First-principles data

Formula	Symmetry	Theory	Net magnetic moment [μB/atom]
hexagonal scandium orthoaluminate	P6<sub>3</sub>cm	r2SCANh	0.00